When the reaction MoF5* + H2 → MoHF4* + HF on β-Si3N4(0001) with 6.0 OH and 6.0 NH per nm², carrying the product of O-H* + MoF6 → O-MoF5* + HF (1.50 nm² cell, gas at 10 Pa) is calculated with transition-state theory on optB88-vdW//r2SCAN+rVV10 (remark: not checked against measurements; the slab has a lower form), the activation energy for reaction out of the adsorbed state from the Arrhenius equation at 250 °C is 1.49 eV, the log10 of the forward rate constant from the adsorbed state (s⁻¹) at 250 °C is -4.5, the log10 of the back-reaction rate constant in s⁻¹ at 250 °C is 7.1, the E_A (Arrhenius) for volatile product desorption at 250 °C is 0.57 eV, the common logarithm of k_des in s⁻¹ for the volatile product at 250 °C is 10.5 and the log10 γ (γ = reaction probability per collision) at 250 °C is -17.3.
When the reaction [C2H3O2]* + Ru(tmm)(CO)3 → [C2H3O2]Ru(tmm)(CO)2* + CO (Ru(tmm)(CO)3 = tricarbonyl(trimethylenemethane)ruthenium) at a full inhibitor layer of acetic acid (bound by AcOH + OH* → C2H3O2* + H2O; 4.5 per nm²) on hydroxylated monoclinic ZrO2(-111), with 4.5 bridging OH per nm² (1.33 nm² cell, gas at 10 Pa) is calculated with transition-state theory on r2SCAN+rVV10 (remark: not checked against measurements; with estimated vibrations), the activation energy for reaction out of the adsorbed state from the Arrhenius equation at 250 °C is 2.16 eV, the lg(A/s⁻¹) for the forward reaction of the adsorbed reactant, T = 250 °C is 13.1, the log10 of the forward rate constant from the adsorbed state (s⁻¹) at 250 °C is -7.7, the log10 of the back-reaction rate constant in s⁻¹ at 250 °C is 9.1, the E_A (Arrhenius) for volatile product desorption at 250 °C is 0.38 eV and the log10 of the attempt frequency for desorption of the volatile product in s⁻¹ at 250 °C is 14.2.
When the reaction Hf(NEtMe)4 → C12H31HfN4* + H* (by C-H scission; Hf(NEtMe)4 = tetrakis(ethylmethylamido)hafnium) at a full inhibitor layer of butanethiol (bound by BuSH → C4H9* + S* + ½ H2; 2.7 per nm²), less one molecule per cell, on bare W(110) surface (1.48 nm² cell, gas at 10 Pa) is calculated with transition-state theory on optB88-vdW//r2SCAN+rVV10 (remark: not checked against measurements; with estimated vibrations), the activation energy for reaction out of the adsorbed state from the Arrhenius equation at 250 °C is 0.29 eV, the log10 of the forward rate constant from the adsorbed state (s⁻¹) at 250 °C is 6.6 and the log10 γ (γ = reaction probability per collision) at 250 °C is -1.4.
We ran transition-state theory on ωB97M-V//r2SCAN+rVV10 on the reaction butanal → C4H7O* + H* (as an enolate) on amorphous HfO2 with 6.7 OH per nm² (1.19 nm² cell, gas at 10 Pa) (remark: r2SCAN+rVV10 missed its lab check on sticking probabilities; one patch of a glass that a learned potential made) and found that its activation energy for reaction out of the adsorbed state from the Arrhenius equation at 250 °C is 1.08 eV, its log10 of the forward rate constant from the adsorbed state (s⁻¹) at 250 °C is 2.1, its log10 of the back-reaction rate constant in s⁻¹ at 250 °C is 5.8 and its log10 of the forward turnover frequency in s⁻¹ at 250 °C, neglecting the reverse reaction is 0.0.
We ran transition-state theory on optB88-vdW//r2SCAN+rVV10 on the reaction O-H* + HfCp(NMe2)3 → O-Hf(C5H5)(NMe2)2* + HNMe2 (HfCp(NMe2)3 = (cyclopentadienyl)tris(dimethylamido)hafnium) at a full inhibitor layer of trimethoxy(propyl)silane (bound by Si(nPr)(OMe)3 + H* → SiC5H13O2* + CH4O; 2.8 per nm²), less one molecule per cell, on amorphous SiO2 with 4.1 OH per nm² (1.45 nm² cell, gas at 10 Pa) (remark: not checked against measurements; from a constrained structure, not a true saddle; one patch of a glass that a learned potential made; the slab has a lower form; the top may be a constrained point on the way into the layer; with estimated vibrations) and found that its activation energy for reaction out of the adsorbed state from the Arrhenius equation at 250 °C is 1.23 eV, its log10 of the forward rate constant from the adsorbed state (s⁻¹) at 250 °C is -1.6 and its log10 γ (γ = reaction probability per collision) at 250 °C is -9.5.
When the reaction AlCl3 → AlCl2* + Cl* on bare Ru(0001) surface (1.01 nm² cell, gas at 10 Pa) is calculated with transition-state theory on rev-vdW-DF2//r2SCAN+rVV10 (remark: this method missed its lab check on sticking probabilities), the activation energy for reaction out of the adsorbed state from the Arrhenius equation at 250 °C is 0.02 eV, the log10 of the forward rate constant from the adsorbed state (s⁻¹) at 250 °C is 12.3, the log10 of the back-reaction rate constant in s⁻¹ at 250 °C is 9.6 and the log10 of the forward turnover frequency in s⁻¹ at 250 °C, neglecting the reverse reaction is 4.3.
We ran transition-state theory on rev-vdW-DF2//r2SCAN+rVV10 on the reaction acetone → C3H5O* + H* (by C-H scission) on bare Cu(111) (0.88 nm² cell, gas at 10 Pa) (remark: this method missed its lab check on sticking probabilities) and found that its activation energy for reaction out of the adsorbed state from the Arrhenius equation at 250 °C is 0.82 eV, its log10 of the forward rate constant from the adsorbed state (s⁻¹) at 250 °C is 3.5, its log10 of the back-reaction rate constant in s⁻¹ at 250 °C is 7.7 and its log10 γ (γ = reaction probability per collision) at 250 °C is -9.1.
When the reaction [C5H7O2]* + WCl5 → Cl* + [C5H7O2]WCl4* at a full inhibitor layer of acetylacetone (enol) (bound by Hacac → C5H7O2* + ½ H2; 3.4 per nm²) on clean TiN (100) facet (1.78 nm² cell, gas at 10 Pa) is calculated with transition-state theory on optB88-vdW//r2SCAN+rVV10 (remark: not checked against measurements; each molecule is taken to wait as the bound ion; the adsorbed precursor is ionized, so this holds only at about one per cell; with estimated vibrations), the activation energy for reaction out of the adsorbed state from the Arrhenius equation at 400 °C is 2.24 eV, the log10 of the forward rate constant from the adsorbed state (s⁻¹) at 400 °C is -6.2 and the log10 of the forward turnover frequency in s⁻¹ at 400 °C, neglecting the reverse reaction is -7.9.
We ran transition-state theory on HSE06-D3(BJ)//r2SCAN+rVV10 on the reaction Si-H* + RuCp2 → Si-Ru(C5H5)* + CpH (RuCp2 = bis(cyclopentadienyl)ruthenium) on H-terminated 4H-SiC(0001) (one H per surface Si atom) (0.98 nm² cell, gas at 10 Pa) (remark: r2SCAN+rVV10 missed its lab check on sticking probabilities; a higher saddle may lie on the way; on the hexagonally stacked one of this polytype's two terraces) and found that its activation energy for reaction out of the adsorbed state from the Arrhenius equation at 250 °C is 3.14 eV, its log10 of the forward rate constant from the adsorbed state (s⁻¹) at 250 °C is -17.3, its log10 of the back-reaction rate constant in s⁻¹ at 250 °C is 8.2 and its log10 γ (γ = reaction probability per collision) at 250 °C is -29.2.
We ran transition-state theory on optB88-vdW//r2SCAN+rVV10 on the reaction Ru(tmm)(CO)3 → Ru(tmm)(CO)2* + CO (Ru(tmm)(CO)3 = tricarbonyl(trimethylenemethane)ruthenium) on amorphous InGaZnO4 with 6.9 OH per nm² (1.16 nm² cell, gas at 10 Pa) (remark: r2SCAN+rVV10 missed its lab check on sticking probabilities; one patch of a glass that a learned potential made; the slab has a lower form; with estimated vibrations) and found that its activation energy for reaction out of the adsorbed state from the Arrhenius equation at 250 °C is 1.50 eV, its log10 of the forward rate constant from the adsorbed state (s⁻¹) at 250 °C is -1.7, its log10 of the back-reaction rate constant in s⁻¹ at 250 °C is 9.1 and its log10 γ (γ = reaction probability per collision) at 250 °C is -10.8.
We ran transition-state theory on r2SCAN+rVV10 on the reaction Hf(NMe2)4 → C8H23HfN4* + H* (by C-H scission; Hf(NMe2)4 = tetrakis(dimethylamido)hafnium) at a full inhibitor layer of acetylacetone (enol) (bound by Hacac → C5H7O2* + ½ H2; 2.7 per nm²) on bare Co(0001) surface (1.47 nm² cell, gas at 10 Pa) (remark: not checked against measurements; from a constrained structure, not a true saddle; the inhibitors move aside, over an unknown barrier; with estimated vibrations) and found that its activation energy for reaction out of the adsorbed state from the Arrhenius equation at 250 °C is 1.91 eV, its lg(A/s⁻¹) for the forward reaction of the adsorbed reactant, T = 250 °C is 9.9, its log10 of the forward rate constant from the adsorbed state (s⁻¹) at 250 °C is -8.5 and its log10 γ (γ = reaction probability per collision) at 250 °C is -21.4.
We ran transition-state theory on r2SCAN+rVV10 on the reaction O-H* + Ru(chd)(CO)3 → O-Ru(CO)3(chd·H)* (Ru(chd)(CO)3 = tricarbonyl(1,3-cyclohexadiene)ruthenium) on amorphous MoO₃, OH coverage 4.1 nm⁻² (native MoOx model) (1.46 nm² cell, gas at 10 Pa) (remark: this method missed its lab check on sticking probabilities; an electron probably moves on adsorption; one patch of a glass that a learned potential made; with estimated vibrations) and found that its activation energy for reaction out of the adsorbed state from the Arrhenius equation at 250 °C is 0.85 eV, its lg(A/s⁻¹) for the forward reaction of the adsorbed reactant, T = 250 °C is 12.6, its log10 of the forward rate constant from the adsorbed state (s⁻¹) at 250 °C is 4.4 and its log10 of the forward turnover frequency in s⁻¹ at 250 °C, neglecting the reverse reaction is -1.0.
When the reaction O-H* + Ru(tmm)(CO)3 → O-Ru(CO)3(tmm·H)* (Ru(tmm)(CO)3 = tricarbonyl(trimethylenemethane)ruthenium) on W native oxide, modeled as a-WO₃ with 4.1 OH/nm² (1.46 nm² cell, gas at 10 Pa) is calculated with transition-state theory on r2SCAN+rVV10 (remark: this method missed its lab check on sticking probabilities; one patch of a glass that a learned potential made), the activation energy for reaction out of the adsorbed state from the Arrhenius equation at 250 °C is 0.83 eV, the lg(A/s⁻¹) for the forward reaction of the adsorbed reactant, T = 250 °C is 12.6, the log10 of the forward rate constant from the adsorbed state (s⁻¹) at 250 °C is 4.6, the log10 of the back-reaction rate constant in s⁻¹ at 250 °C is 1.8 and the log10 of the forward turnover frequency in s⁻¹ at 250 °C, neglecting the reverse reaction is -2.6.
When the reaction BuSH → SBu* + H* (by S-H scission, opening one of the surface's Si-Ge bonds; BuSH = butanethiol) on Si0.5Ge0.5(100), with OH on each dimer's Si and H on its Ge, on alternate sides of the row (1.22 nm² cell, gas at 10 Pa) is calculated with transition-state theory on HSE06-D3(BJ)//r2SCAN+rVV10 (remark: r2SCAN+rVV10 missed its lab check on sticking probabilities; one random arrangement of the alloy), the activation energy for reaction out of the adsorbed state from the Arrhenius equation at 250 °C is 1.24 eV, the log10 of the forward rate constant from the adsorbed state (s⁻¹) at 250 °C is 0.1, the log10 of the back-reaction rate constant in s⁻¹ at 250 °C is -0.7 and the log10 of the forward turnover frequency in s⁻¹ at 250 °C, neglecting the reverse reaction is -6.7.
We ran transition-state theory on HSE06-D3(BJ)//r2SCAN+rVV10 on the reaction [C6H13S]* + MoO2Cl2 → Cl* + [C6H13S]MoO2Cl at a full inhibitor layer of hexanethiol (bound by HexSH + OH* → C6H13S* + H2O; 4.5 per nm²), less one molecule per cell, on OH-terminated amorphous Al₂O₃ (7.2 OH nm⁻²) (1.11 nm² cell, gas at 10 Pa) (remark: not checked against measurements; from a constrained structure, not a true saddle; one patch of a glass that a learned potential made; the products lie above the transition state; the slab has a lower form; the top may be a constrained point on the way into the layer; with estimated vibrations) and found that its activation energy for reaction out of the adsorbed state from the Arrhenius equation at 400 °C is 0.74 eV, its log10 of the forward rate constant from the adsorbed state (s⁻¹) at 400 °C is 6.8 and its log10 γ (γ = reaction probability per collision) at 400 °C is -5.8.
We ran transition-state theory on r2SCAN+rVV10 on the reaction Ru(EtCp)2 → C14H17Ru* + H* (by C-H scission; Ru(EtCp)2 = bis(ethylcyclopentadienyl)ruthenium) at a full inhibitor layer of bis(dimethylamino)dimethylsilane (bound by SiMe2(NMe2)2 → SiC6H17N2* + ½ H2; 2.0 per nm²) on bare Mo(110) surface (1.54 nm² cell, gas at 10 Pa) (remark: not checked against measurements; an unconfirmed saddle; the inhibitors move aside, over an unknown barrier; with estimated vibrations) and found that its activation energy for reaction out of the adsorbed state from the Arrhenius equation at 250 °C is 0.77 eV, its lg(A/s⁻¹) for the forward reaction of the adsorbed reactant, T = 250 °C is 12.9, its log10 of the forward rate constant from the adsorbed state (s⁻¹) at 250 °C is 5.5, its log10 of the back-reaction rate constant in s⁻¹ at 250 °C is 0.8 and its log10 γ (γ = reaction probability per collision) at 250 °C is -6.3.
When the reaction O-H* + MoO2Cl2 → O-MoO2Cl* + HCl on wurtzite-structure (B4) CoO(0001) with 5.7 bridging OH per nm², standing in for the native oxide of cobalt (1.40 nm² cell, gas at 10 Pa) is calculated with transition-state theory on HSE06-D3(BJ)//r2SCAN+rVV10 (remark: r2SCAN+rVV10 missed its lab check on sticking probabilities; a lower path may exist; a structure isn't fully relaxed; includes a rearrangement of the surface; other bonds change too), the activation energy for reaction out of the adsorbed state from the Arrhenius equation at 250 °C is 1.50 eV and the log10 of the forward rate constant from the adsorbed state (s⁻¹) at 250 °C is -2.4.